{"formula": "reaction of Sn(OH)2(CH3)(OSn(OH)3) with H2O in water to yield Sn(OH)3(CH3) and Sn(OH)4", "case": "undissociated molecules at 1 mol/L in pure water, no explicit solvent", "xc": "PBE0-D3(BJ)/SMD//B3LYP-D4", "remark": "checked against only a few measurements", "change in Gibbs energy on reaction at 25 °C [kJ mol⁻¹]": -5.4}
{"formula": "amorphous InGaZnO4 (cooled at 270 K/ps)", "case": "O atom (bonded to 1 In, 1 Ga and 1 Zn; 3.00 Å from the defect) at an O vacancy holding one H (charge +1; as H on metal; the missing O was bonded to 2 In and 1 Ga; nearest metals Ga at 1.5 Å, In at 2.2 Å, In at 2.7 Å, Ga at 3.5 Å and Ga at 3.6 Å)", "xc": "LAK on r2SCAN geometries", "remark": "such values missed their lab check; a learned potential made the glass", "¹⁷O quadrupolar coupling constant C_Q [MHz]": 5.19}
{"formula": "monoclinic HfO2(001) on amorphous SiO2", "case": "O vacancy with 2 La in place of 2 Hf beside it (charge -1; spin moment 1 μB; 0.9 Å into the monoclinic HfO2 from the interface; nearest its centre are La at 1.8 Å, La at 1.9 Å and O at 2.3 Å) in a stack", "xc": "PBEsol on HSE06 geometries", "remark": "atoms' shifts narrowly missed their lab check; one small model of the interface; includes a wider rearrangement of the stack", "defect-induced initial-state ΔE_B(Si 2p) for one atom at a distance of 4.8 Å from the defect center [eV]": -0.85}
{"formula": "hydrolysis of the Si–Ge bond in the SiGe cluster model SiHF2-GeH3 by H2O in aqueous solution", "case": "3 further explicit waters, in pure water, associative path", "xc": "DLPNO-CCSD(T)/CBS//B3LYP-D4 plus ωB97M-V/SMD solvation", "remark": "this method missed its lab check; ωB97M-V's barriers for Ge and SiGe are far above those from measured etch rates", "free energy of activation ΔG_act (25 °C, max. rise from reactants or any prior minimum) [kJ mol⁻¹]": 71.3, "common logarithm of the transition-state theory (TST) rate per bond per second in pure water at 25 °C": 0.3}
{"formula": "HNMe2 adsorbed on AlN(0001), with NH2 on three in four of the top Al atoms and NH3 on the rest", "case": "coverage 1.00 per nm², intact", "xc": "RPBE-D3//r2SCAN+rVV10", "remark": "not checked against measurements; the slab has an unscreened polarization field", "energy of adsorption, negative when adsorption is favorable [eV]": -0.43}
{"formula": "S substituting for Al at the coincidence interface of RuAl(110) with N-terminated TiN(111)", "case": "one solute atom per 1.64 nm², matched at 13:21 surface cells, rotated by 11.3°, TiN strained by 1.7% and -1.2%", "xc": "r2SCAN", "remark": "not checked against measurements; an idealized interface, with no sites tried inside the TiN; the host has moments that may be an artifact", "ΔE_seg (substitutional site in bulk RuAl → TiN fracture surface, < 0 if bound) [eV]": 2.37}
{"formula": "tetragonal P42/nmc Hf0.5Zr0.5O2 with Y and Nb substituting 12.5% and 12.5% of the cations, respectively", "case": "stress-free, one quasi-random Hf12Zr12Y4Nb4O64 cell", "xc": "PBEsol", "remark": "the same calculation in r2SCAN+rVV10 missed its lab check", "orientationally averaged static dielectric constant, clamped cell": 38.5, "lowest principal low-frequency permittivity at constant strain, electronic plus ionic": 24.0, "intermediate principal static dielectric constant (strain-clamped)": 43.7, "maximum principal static dielectric constant, strain-clamped": 47.7}
{"formula": "boron-doped ZrO2, antipolar orthorhombic phase (Pbca), 12.5% of cation sites doped, 3.12% of oxygen sites vacant as compensation", "case": "stress-free, one quasi-random Zr28B4O62 cell", "xc": "r2SCAN+rVV10", "volume per cation [Å3]": 33.60}
{"formula": "free-standing 2H-phase MoS2 monolayer with one S atom replaced by CH", "xc": "dielectric-dependent range-separated hybrid r2SCAN", "remark": "such values missed their lab check", "(0/-1) CTL above the VBM [eV]": 0.89, "(0/-1) CTL below the CBM [eV]": 1.86, "charge-state transition energy E(0/-1) on the absolute vacuum scale [eV]": -5.77}
{"formula": "free pair of neutral potassium and yttrium atoms", "case": "lowest electronic state found, head-on collision, by centre-of-mass energy", "xc": "scalar-relativistic LDA", "remark": "not checked against measurements", "minimum internuclear distance at a collision energy of 1 eV [Å]": 2.288, "minimum internuclear distance at a collision energy of 3 eV [Å]": 2.025, "minimum internuclear distance at a collision energy of 10 eV [Å]": 1.708, "minimum internuclear distance at a collision energy of 30 eV [Å]": 1.405, "minimum internuclear distance at a collision energy of 100 eV [Å]": 1.077, "minimum internuclear distance at a collision energy of 300 eV [Å]": 0.811}
{"formula": "gas-phase dissociation SeCl(OiPr) → Se(OiPr) + Cl", "xc": "r2SCAN-D4//ωB97X-D3(BJ)", "remark": "not checked against measurements", "ΔE_diss(0 K) [eV]": 2.68}
{"formula": "pristine (001) facet of C54-type TiSi2", "case": "surface Ti atom (bonded to 8 Si, and to F of the adsorbate; 0.2 Å above the adsorbate-free surface's top heavy atom) beside reacted octafluorocyclobutane (split into F (on Ti), C4F5 (on Ti) and 2 × F (on Si and Ti)), coverage 0.64 per nm²", "xc": "r2SCAN ΔSCF on r2SCAN+rVV10 geometries", "remark": "its lab check passed, but had no case like this; the thin slab distorts; the surface is metastable, as it has a lower form; other products may be lower", "ΔBE(Ti 2p3/2) vs. the substrate peak [eV]": 1.09, "Ti 2p3/2 core-level shift excluding final-state screening, relative to the same line of the substrate [eV]": 1.19, "Ti 2p3/2 final-state shift vs. the substrate line [eV]": -0.10}